Calculated properties

G0W0@ωB97X-D3(BJ)//ωB97X-D3(BJ) gives gaseous RuH2(CO) (name: carbonyldihydridoruthenium) (remark: not checked against measurements) a binding energy of the occupied level numbered 1 from the HOMO, degenerate sets counted once of 8.5 eV, a binding energy of the occupied level numbered 2 from the HOMO, degenerate sets counted once of 9.2 eV, a binding energy of the occupied level numbered 3 from the HOMO, degenerate sets counted once of 11.3 eV, a binding energy of the occupied level numbered 4 from the HOMO, degenerate sets counted once of 11.6 eV, a binding energy of the occupied level numbered 5 from the HOMO, degenerate sets counted once of 15.1 eV and a binding energy of the occupied level numbered 6 from the HOMO, degenerate sets counted once of 18.3 eV.
G0W0@ωB97X-D3(BJ)//ωB97X-D3(BJ) gives gaseous SiBr(NMe2) (name: bromo(dimethylamido)silicon) a binding energy of the occupied level numbered 1 from the HOMO, degenerate sets counted once of 9.1 eV, a binding energy of the occupied level numbered 2 from the HOMO, degenerate sets counted once of 9.7 eV, a binding energy of the occupied level numbered 3 from the HOMO, degenerate sets counted once of 10.6 eV, a binding energy of the occupied level numbered 4 from the HOMO, degenerate sets counted once of 11.0 eV, a binding energy of the occupied level numbered 5 from the HOMO, degenerate sets counted once of 12.6 eV and a binding energy of the occupied level numbered 6 from the HOMO, degenerate sets counted once of 13.8 eV.
G0W0@ωB97X-D3(BJ)//ωB97X-D3(BJ) predicts that gaseous BH2(iPr) (name: isopropylborane) has a binding energy of the occupied level numbered 1 from the HOMO, degenerate sets counted once of 11.1 eV, a binding energy of the occupied level numbered 2 from the HOMO, degenerate sets counted once of 11.8 eV, a binding energy of the occupied level numbered 3 from the HOMO, degenerate sets counted once of 12.6 eV, a binding energy of the occupied level numbered 4 from the HOMO, degenerate sets counted once of 13.8 eV, a binding energy of the occupied level numbered 5 from the HOMO, degenerate sets counted once of 14.7 eV and a binding energy of the occupied level numbered 6 from the HOMO, degenerate sets counted once of 15.6 eV.
G0W0@ωB97X-D3(BJ)//ωB97X-D3(BJ) predicts that gaseous Cu(allyl)2 (name: bis(allyl)copper) (remark: not checked against measurements) has a binding energy of the occupied level numbered 1 from the HOMO, degenerate sets counted once of 6.3 eV, a binding energy of the occupied level numbered 2 from the HOMO, degenerate sets counted once of 7.2 eV, a binding energy of the occupied level numbered 3 from the HOMO, degenerate sets counted once of 8.2 eV, a binding energy of the occupied level numbered 4 from the HOMO, degenerate sets counted once of 9.7 eV, a binding energy of the occupied level numbered 5 from the HOMO, degenerate sets counted once of 9.7 eV and a binding energy of the occupied level numbered 6 from the HOMO, degenerate sets counted once of 10.2 eV.
G0W0@ωB97X-D3(BJ)//ωB97X-D3(BJ) predicts that gaseous MoO2EtCl (name: chloro(ethyl)dioxomolybdenum) (remark: not checked against measurements) has a binding energy of the occupied level numbered 1 from the HOMO, degenerate sets counted once of 10.8 eV, a binding energy of the occupied level numbered 2 from the HOMO, degenerate sets counted once of 11.7 eV, a binding energy of the occupied level numbered 3 from the HOMO, degenerate sets counted once of 12.1 eV, a binding energy of the occupied level numbered 4 from the HOMO, degenerate sets counted once of 12.7 eV, a binding energy of the occupied level numbered 5 from the HOMO, degenerate sets counted once of 13.4 eV and a binding energy of the occupied level numbered 6 from the HOMO, degenerate sets counted once of 13.4 eV.
G0W0@ωB97X-D3(BJ)//ωB97X-D3(BJ) predicts that gaseous InMePh (name: methyl(phenyl)indium) (remark: not checked against measurements) has a binding energy of the occupied level numbered 1 from the HOMO, degenerate sets counted once of 7.1 eV, a binding energy of the occupied level numbered 2 from the HOMO, degenerate sets counted once of 8.9 eV, a binding energy of the occupied level numbered 3 from the HOMO, degenerate sets counted once of 9.1 eV, a binding energy of the occupied level numbered 4 from the HOMO, degenerate sets counted once of 9.5 eV, a binding energy of the occupied level numbered 5 from the HOMO, degenerate sets counted once of 11.8 eV and a binding energy of the occupied level numbered 6 from the HOMO, degenerate sets counted once of 12.0 eV.
G0W0@ωB97X-D3(BJ)//ωB97X-D3(BJ) gives gaseous HfH2F2 (name: difluorodihydridohafnium) (remark: not checked against measurements) a binding energy of the occupied level numbered 1 from the HOMO, degenerate sets counted once of 11.4 eV, a binding energy of the occupied level numbered 2 from the HOMO, degenerate sets counted once of 12.2 eV, a binding energy of the occupied level numbered 3 from the HOMO, degenerate sets counted once of 15.5 eV, a binding energy of the occupied level numbered 4 from the HOMO, degenerate sets counted once of 15.8 eV, a binding energy of the occupied level numbered 5 from the HOMO, degenerate sets counted once of 16.4 eV and a binding energy of the occupied level numbered 6 from the HOMO, degenerate sets counted once of 36.2 eV.
G0W0@ωB97X-D3(BJ)//ωB97X-D3(BJ) gives gaseous SiCl3(NEt2) (name: trichloro(diethylamino)silane) a binding energy of the occupied level numbered 1 from the HOMO, degenerate sets counted once of 9.2 eV, a binding energy of the occupied level numbered 2 from the HOMO, degenerate sets counted once of 11.6 eV, a binding energy of the occupied level numbered 3 from the HOMO, degenerate sets counted once of 11.9 eV, a binding energy of the occupied level numbered 4 from the HOMO, degenerate sets counted once of 12.1 eV, a binding energy of the occupied level numbered 5 from the HOMO, degenerate sets counted once of 12.7 eV and a binding energy of the occupied level numbered 6 from the HOMO, degenerate sets counted once of 12.8 eV.
G0W0@ωB97X-D3(BJ)//ωB97X-D3(BJ) predicts that gaseous ReOCl2 (name: dichlorooxorhenium) (remark: not checked against measurements) has a binding energy of the occupied level numbered 1 from the HOMO, degenerate sets counted once of 8.9 eV, a binding energy of the occupied level numbered 2 from the HOMO, degenerate sets counted once of 9.2 eV, a binding energy of the occupied level numbered 3 from the HOMO, degenerate sets counted once of 9.3 eV, a binding energy of the occupied level numbered 4 from the HOMO, degenerate sets counted once of 12.5 eV, a binding energy of the occupied level numbered 5 from the HOMO, degenerate sets counted once of 12.7 eV and a binding energy of the occupied level numbered 6 from the HOMO, degenerate sets counted once of 12.9 eV.
G0W0@ωB97X-D3(BJ)//ωB97X-D3(BJ) gives gaseous ZrH3(SH) (name: trihydrido(sulfanyl)zirconium) (remark: not checked against measurements) a binding energy of the occupied level numbered 1 from the HOMO, degenerate sets counted once of 10.5 eV, a binding energy of the occupied level numbered 2 from the HOMO, degenerate sets counted once of 11.0 eV, a binding energy of the occupied level numbered 3 from the HOMO, degenerate sets counted once of 11.2 eV, a binding energy of the occupied level numbered 4 from the HOMO, degenerate sets counted once of 11.8 eV, a binding energy of the occupied level numbered 5 from the HOMO, degenerate sets counted once of 14.4 eV and a binding energy of the occupied level numbered 6 from the HOMO, degenerate sets counted once of 22.3 eV.
G0W0@ωB97X-D3(BJ)//ωB97X-D3(BJ) predicts that gaseous PtF5 (name: platinum pentafluoride) (remark: not checked against measurements) has a binding energy of the occupied level numbered 1 from the HOMO, degenerate sets counted once of 13.5 eV, a binding energy of the occupied level numbered 2 from the HOMO, degenerate sets counted once of 13.7 eV, a binding energy of the occupied level numbered 3 from the HOMO, degenerate sets counted once of 14.3 eV, a binding energy of the occupied level numbered 4 from the HOMO, degenerate sets counted once of 14.9 eV, a binding energy of the occupied level numbered 5 from the HOMO, degenerate sets counted once of 15.3 eV and a binding energy of the occupied level numbered 6 from the HOMO, degenerate sets counted once of 15.7 eV.
G0W0@ωB97X-D3(BJ)//ωB97X-D3(BJ) predicts that gaseous Si(SiH3)F (name: fluoro(silyl)silicon) has a binding energy of the occupied level numbered 1 from the HOMO, degenerate sets counted once of 8.7 eV, a binding energy of the occupied level numbered 2 from the HOMO, degenerate sets counted once of 12.6 eV, a binding energy of the occupied level numbered 3 from the HOMO, degenerate sets counted once of 13.3 eV, a binding energy of the occupied level numbered 4 from the HOMO, degenerate sets counted once of 15.9 eV, a binding energy of the occupied level numbered 5 from the HOMO, degenerate sets counted once of 17.8 eV and a binding energy of the occupied level numbered 6 from the HOMO, degenerate sets counted once of 18.7 eV.
G0W0@ωB97X-D3(BJ)//ωB97X-D3(BJ) gives gaseous GaCl2 (name: gallium dichloride) (remark: not checked against measurements) a binding energy of the occupied level numbered 1 from the HOMO, degenerate sets counted once of 9.4 eV, a binding energy of the occupied level numbered 2 from the HOMO, degenerate sets counted once of 11.9 eV, a binding energy of the occupied level numbered 3 from the HOMO, degenerate sets counted once of 12.0 eV, a binding energy of the occupied level numbered 4 from the HOMO, degenerate sets counted once of 12.4 eV, a binding energy of the occupied level numbered 5 from the HOMO, degenerate sets counted once of 12.6 eV and a binding energy of the occupied level numbered 6 from the HOMO, degenerate sets counted once of 12.8 eV.
G0W0@ωB97X-D3(BJ)//ωB97X-D3(BJ) gives gaseous GaMe(SiMe3) (name: methyl(trimethylsilyl)gallium) (remark: not checked against measurements) a binding energy of the occupied level numbered 1 from the HOMO, degenerate sets counted once of 6.6 eV, a binding energy of the occupied level numbered 2 from the HOMO, degenerate sets counted once of 8.6 eV, a binding energy of the occupied level numbered 3 from the HOMO, degenerate sets counted once of 9.1 eV, a binding energy of the occupied level numbered 4 from the HOMO, degenerate sets counted once of 10.9 eV, a binding energy of the occupied level numbered 5 from the HOMO, degenerate sets counted once of 12.3 eV and a binding energy of the occupied level numbered 6 from the HOMO, degenerate sets counted once of 12.9 eV.
G0W0@ωB97X-D3(BJ)//ωB97X-D3(BJ) predicts that gaseous Cl2O (name: dichlorine monoxide) has a binding energy of the occupied level numbered 1 from the HOMO, degenerate sets counted once of 11.0 eV, a binding energy of the occupied level numbered 2 from the HOMO, degenerate sets counted once of 12.4 eV, a binding energy of the occupied level numbered 3 from the HOMO, degenerate sets counted once of 12.7 eV, a binding energy of the occupied level numbered 4 from the HOMO, degenerate sets counted once of 13.0 eV, a binding energy of the occupied level numbered 5 from the HOMO, degenerate sets counted once of 16.2 eV and a binding energy of the occupied level numbered 6 from the HOMO, degenerate sets counted once of 16.6 eV.
G0W0@ωB97X-D3(BJ)//ωB97X-D3(BJ) gives gaseous NbOF (name: fluorooxoniobium) (remark: not checked against measurements) a binding energy of the occupied level numbered 1 from the HOMO, degenerate sets counted once of 8.0 eV, a binding energy of the occupied level numbered 2 from the HOMO, degenerate sets counted once of 8.3 eV, a binding energy of the occupied level numbered 3 from the HOMO, degenerate sets counted once of 12.2 eV, a binding energy of the occupied level numbered 4 from the HOMO, degenerate sets counted once of 12.5 eV, a binding energy of the occupied level numbered 5 from the HOMO, degenerate sets counted once of 12.5 eV and a binding energy of the occupied level numbered 6 from the HOMO, degenerate sets counted once of 14.5 eV.
G0W0@ωB97X-D3(BJ)//ωB97X-D3(BJ) gives gaseous [AlBr3]2 (name: aluminium tribromide dimer) a binding energy of the occupied level numbered 1 from the HOMO, degenerate sets counted once of 10.9 eV.
G0W0@ωB97X-D3(BJ)//ωB97X-D3(BJ) gives gaseous Ru(OH)3 (name: trihydroxoruthenium) (remark: not checked against measurements) a binding energy of the occupied level numbered 1 from the HOMO, degenerate sets counted once of 8.9 eV, a binding energy of the occupied level numbered 2 from the HOMO, degenerate sets counted once of 9.2 eV, a binding energy of the occupied level numbered 3 from the HOMO, degenerate sets counted once of 9.3 eV, a binding energy of the occupied level numbered 4 from the HOMO, degenerate sets counted once of 11.5 eV, a binding energy of the occupied level numbered 5 from the HOMO, degenerate sets counted once of 12.0 eV and a binding energy of the occupied level numbered 6 from the HOMO, degenerate sets counted once of 13.0 eV.
G0W0@ωB97X-D3(BJ)//ωB97X-D3(BJ) predicts that gaseous CH2FCl (name: chlorofluoromethane) has a binding energy of the occupied level numbered 1 from the HOMO, degenerate sets counted once of 11.9 eV, a binding energy of the occupied level numbered 2 from the HOMO, degenerate sets counted once of 12.3 eV, a binding energy of the occupied level numbered 3 from the HOMO, degenerate sets counted once of 14.0 eV, a binding energy of the occupied level numbered 4 from the HOMO, degenerate sets counted once of 14.5 eV, a binding energy of the occupied level numbered 5 from the HOMO, degenerate sets counted once of 17.2 eV and a binding energy of the occupied level numbered 6 from the HOMO, degenerate sets counted once of 18.3 eV.
G0W0@ωB97X-D3(BJ)//ωB97X-D3(BJ) gives gaseous CMe2 (name: dimethylcarbon) (remark: a ground state's spin is unsure) a binding energy of the occupied level numbered 1 from the HOMO, degenerate sets counted once of 8.5 eV, a binding energy of the occupied level numbered 2 from the HOMO, degenerate sets counted once of 12.8 eV, a binding energy of the occupied level numbered 3 from the HOMO, degenerate sets counted once of 14.1 eV, a binding energy of the occupied level numbered 4 from the HOMO, degenerate sets counted once of 14.7 eV, a binding energy of the occupied level numbered 5 from the HOMO, degenerate sets counted once of 15.6 eV and a binding energy of the occupied level numbered 6 from the HOMO, degenerate sets counted once of 18.1 eV.
G0W0@ωB97X-D3(BJ)//ωB97X-D3(BJ) predicts that gaseous Al(AsH3) (name: (arsine)aluminium) (remark: not checked against measurements) has a binding energy of the occupied level numbered 1 from the HOMO, degenerate sets counted once of 5.6 eV, a binding energy of the occupied level numbered 2 from the HOMO, degenerate sets counted once of 8.5 eV, a binding energy of the occupied level numbered 3 from the HOMO, degenerate sets counted once of 9.0 eV, a binding energy of the occupied level numbered 4 from the HOMO, degenerate sets counted once of 12.1 eV, a binding energy of the occupied level numbered 5 from the HOMO, degenerate sets counted once of 12.5 eV and a binding energy of the occupied level numbered 6 from the HOMO, degenerate sets counted once of 13.5 eV.
G0W0@ωB97X-D3(BJ)//ωB97X-D3(BJ) gives gaseous CF3SH (name: trifluoromethanethiol) a binding energy of the occupied level numbered 1 from the HOMO, degenerate sets counted once of 11.0 eV, a binding energy of the occupied level numbered 2 from the HOMO, degenerate sets counted once of 13.6 eV, a binding energy of the occupied level numbered 3 from the HOMO, degenerate sets counted once of 15.1 eV, a binding energy of the occupied level numbered 4 from the HOMO, degenerate sets counted once of 15.6 eV, a binding energy of the occupied level numbered 5 from the HOMO, degenerate sets counted once of 16.2 eV and a binding energy of the occupied level numbered 6 from the HOMO, degenerate sets counted once of 16.4 eV.
G0W0@ωB97X-D3(BJ)//ωB97X-D3(BJ) gives gaseous Mo(allyl) (name: (allyl)molybdenum) (remark: not checked against measurements) a binding energy of the occupied level numbered 1 from the HOMO, degenerate sets counted once of 6.3 eV, a binding energy of the occupied level numbered 2 from the HOMO, degenerate sets counted once of 7.0 eV, a binding energy of the occupied level numbered 3 from the HOMO, degenerate sets counted once of 7.1 eV, a binding energy of the occupied level numbered 4 from the HOMO, degenerate sets counted once of 7.3 eV, a binding energy of the occupied level numbered 5 from the HOMO, degenerate sets counted once of 7.5 eV and a binding energy of the occupied level numbered 6 from the HOMO, degenerate sets counted once of 8.5 eV.
G0W0@ωB97X-D3(BJ)//ωB97X-D3(BJ) gives gaseous YCp2Br (name: bromobis(cyclopentadienyl)yttrium) (remark: not checked against measurements) a binding energy of the occupied level numbered 1 from the HOMO, degenerate sets counted once of 8.5 eV, a binding energy of the occupied level numbered 2 from the HOMO, degenerate sets counted once of 9.0 eV, a binding energy of the occupied level numbered 3 from the HOMO, degenerate sets counted once of 9.3 eV, a binding energy of the occupied level numbered 4 from the HOMO, degenerate sets counted once of 9.7 eV, a binding energy of the occupied level numbered 5 from the HOMO, degenerate sets counted once of 9.9 eV and a binding energy of the occupied level numbered 6 from the HOMO, degenerate sets counted once of 10.2 eV.
G0W0@ωB97X-D3(BJ)//ωB97X-D3(BJ) predicts that gaseous Si(CF3)4 (name: tetrakis(trifluoromethyl)silane) has a binding energy of the occupied level numbered 1 from the HOMO, degenerate sets counted once of 13.4 eV, a binding energy of the occupied level numbered 2 from the HOMO, degenerate sets counted once of 16.0 eV, a binding energy of the occupied level numbered 3 from the HOMO, degenerate sets counted once of 16.3 eV, a binding energy of the occupied level numbered 4 from the HOMO, degenerate sets counted once of 16.5 eV, a binding energy of the occupied level numbered 5 from the HOMO, degenerate sets counted once of 16.8 eV and a binding energy of the occupied level numbered 6 from the HOMO, degenerate sets counted once of 17.6 eV.
G0W0@ωB97X-D3(BJ)//ωB97X-D3(BJ) predicts that gaseous MoCpMe2 (name: (cyclopentadienyl)dimethylmolybdenum) (remark: not checked against measurements; a ground state's spin is unsure) has a binding energy of the occupied level numbered 1 from the HOMO, degenerate sets counted once of 7.0 eV, a binding energy of the occupied level numbered 2 from the HOMO, degenerate sets counted once of 8.0 eV, a binding energy of the occupied level numbered 3 from the HOMO, degenerate sets counted once of 8.2 eV, a binding energy of the occupied level numbered 4 from the HOMO, degenerate sets counted once of 8.5 eV, a binding energy of the occupied level numbered 5 from the HOMO, degenerate sets counted once of 8.7 eV and a binding energy of the occupied level numbered 6 from the HOMO, degenerate sets counted once of 9.0 eV.
G0W0@ωB97X-D3(BJ)//ωB97X-D3(BJ) gives gaseous VOBr2 (name: dibromooxovanadium) (remark: not checked against measurements) a binding energy of the occupied level numbered 1 from the HOMO, degenerate sets counted once of 10.7 eV, a binding energy of the occupied level numbered 2 from the HOMO, degenerate sets counted once of 11.0 eV, a binding energy of the occupied level numbered 3 from the HOMO, degenerate sets counted once of 11.5 eV, a binding energy of the occupied level numbered 4 from the HOMO, degenerate sets counted once of 11.6 eV, a binding energy of the occupied level numbered 5 from the HOMO, degenerate sets counted once of 11.6 eV and a binding energy of the occupied level numbered 6 from the HOMO, degenerate sets counted once of 12.2 eV.
G0W0@ωB97X-D3(BJ)//ωB97X-D3(BJ) gives gaseous ZrH3 (name: zirconium trihydride) (remark: not checked against measurements) a binding energy of the occupied level numbered 1 from the HOMO, degenerate sets counted once of 7.7 eV, a binding energy of the occupied level numbered 2 from the HOMO, degenerate sets counted once of 10.5 eV, a binding energy of the occupied level numbered 3 from the HOMO, degenerate sets counted once of 11.4 eV, a binding energy of the occupied level numbered 4 from the HOMO, degenerate sets counted once of 11.5 eV, a binding energy of the occupied level numbered 5 from the HOMO, degenerate sets counted once of 37.4 eV and a binding energy of the occupied level numbered 6 from the HOMO, degenerate sets counted once of 38.1 eV.
G0W0@ωB97X-D3(BJ)//ωB97X-D3(BJ) predicts that gaseous AlMe2(OAc) (name: (acetato)dimethylaluminium) has a binding energy of the occupied level numbered 1 from the HOMO, degenerate sets counted once of 10.0 eV.
G0W0@ωB97X-D3(BJ)//ωB97X-D3(BJ) predicts that gaseous La(tBu)Cl2 (name: (tert-butyl)dichlorolanthanum) (remark: not checked against measurements) has a binding energy of the occupied level numbered 1 from the HOMO, degenerate sets counted once of 7.9 eV, a binding energy of the occupied level numbered 2 from the HOMO, degenerate sets counted once of 10.8 eV, a binding energy of the occupied level numbered 3 from the HOMO, degenerate sets counted once of 11.0 eV, a binding energy of the occupied level numbered 4 from the HOMO, degenerate sets counted once of 11.2 eV, a binding energy of the occupied level numbered 5 from the HOMO, degenerate sets counted once of 11.6 eV and a binding energy of the occupied level numbered 6 from the HOMO, degenerate sets counted once of 12.3 eV.
G0W0@ωB97X-D3(BJ)//ωB97X-D3(BJ) gives gaseous PtI (name: platinum monoiodide) (remark: not checked against measurements) a binding energy of the occupied level numbered 1 from the HOMO, degenerate sets counted once of 8.8 eV, a binding energy of the occupied level numbered 2 from the HOMO, degenerate sets counted once of 9.5 eV, a binding energy of the occupied level numbered 3 from the HOMO, degenerate sets counted once of 9.8 eV, a binding energy of the occupied level numbered 4 from the HOMO, degenerate sets counted once of 10.3 eV, a binding energy of the occupied level numbered 5 from the HOMO, degenerate sets counted once of 11.1 eV and a binding energy of the occupied level numbered 6 from the HOMO, degenerate sets counted once of 11.3 eV.
G0W0@ωB97X-D3(BJ)//ωB97X-D3(BJ) gives gaseous SnMe3(NHtBu) (name: (tert-butylamido)trimethyltin) a binding energy of the occupied level numbered 1 from the HOMO, degenerate sets counted once of 8.2 eV.